First-principles data

We ran transition-state theory on HSE06-D3(BJ)//r2SCAN+rVV10 with a ωB97M-V cluster correction on the reaction O-SiH2Me* + NH3 → O-SiHMe(NH2)* + H2 (co-reactant's ligand exchange; following O-H* + SiH3Me → O-SiH2Me* + H2; the grafted Si is bonded to one O of the surface) on α-cristobalite SiO2(101) with a single-silanol density of 4.9 nm⁻² (1.63 nm² supercell) (remark: r2SCAN+rVV10 missed its lab check on barriers; a higher saddle may lie on the way) and found that its log10 of the gas-surface reaction rate per available site (s⁻¹) at a reactant partial pressure of 1 Torr and 100 °C is -10.1, its log10 of the gas-surface reaction rate per available site (s⁻¹) at a reactant partial pressure of 1 Torr and 200 °C is -7.9, its log10 of the gas-surface reaction rate per available site (s⁻¹) at a reactant partial pressure of 1 Torr and 300 °C is -6.5, its log10 of the gas-surface reaction rate per available site (s⁻¹) at a reactant partial pressure of 1 Torr and 400 °C is -5.5, its log10 of the first-order rate constant in s⁻¹ for barrier crossing from the adsorbed state at 100 °C is -8.3 and its log10 of the first-order rate constant in s⁻¹ for barrier crossing from the adsorbed state at 200 °C is -4.4.